Crystal & Symmetry & Method & Calculated band gap [eV] \\
\hline
CaGaIrTi & No. 216 & HSE & 1.27 \\